[DFT-LDA] TaSe2 (space group R-3m): density of states within about 0.2 eV of the Fermi energy = 0.531 states/eV per atom, average band velocity magnitude at E_F = 5.293 10⁵ m/s
[revPBE] PtNiSi (space group F-43m): density of states within about 0.2 eV of the Fermi energy = 0.635 states/eV per atom, average band velocity magnitude at E_F = 6.437 10⁵ m/s